According to r2SCAN, Ba3ScNb2O9 in P-3m1 has a reflectance (450 nm) of 12 %, a reflectance (550 nm) of 9 %, a reflectance (633 nm) of 6 % and a reflectance (650 nm) of 5 %.
At the r2SCAN level, La<sub>3</sub>Ir<sub>2</sub>Ge<sub>7</sub> in Cmmm, No. 65 shows a reflectance (450 nm) of 52 %, a reflectance (550 nm) of 54 %, a reflectance (633 nm) of 52 % and a reflectance (650 nm) of 52 %.
According to r2SCAN, FeCoZnGe in I-4m2, No. 119 has a reflectance (450 nm) of 46 %, a reflectance (550 nm) of 50 %, a reflectance (633 nm) of 54 % and a reflectance (650 nm) of 55 %.
At the r2SCAN level, CuAg4Au4 in I4/mmm shows a reflectance (450 nm) of 49 %, a reflectance (550 nm) of 75 %, a reflectance (633 nm) of 91 % and a reflectance (650 nm) of 92 %.
At the r2SCAN level, Pd4Cu4Ag in P-1 shows a reflectance (450 nm) of 54 %, a reflectance (550 nm) of 60 %, a reflectance (633 nm) of 63 % and a reflectance (650 nm) of 63 %.
According to r2SCAN, La2Pt4Ge3Si in P-4m2 has a reflectance (450 nm) of 42 %, a reflectance (550 nm) of 42 %, a reflectance (633 nm) of 51 % and a reflectance (650 nm) of 52 %.
At the r2SCAN level, PdRhO2 in R-3m shows a reflectance (450 nm) of 35 %, a reflectance (550 nm) of 34 %, a reflectance (633 nm) of 38 % and a reflectance (650 nm) of 38 %.
According to r2SCAN+rVV10, Ag<sub>2</sub>PdGeSe<sub>4</sub> in I-4, No. 82 has a reflectance (450 nm) of 21 %, a reflectance (550 nm) of 21 %, a reflectance (633 nm) of 23 % and a reflectance (650 nm) of 24 %.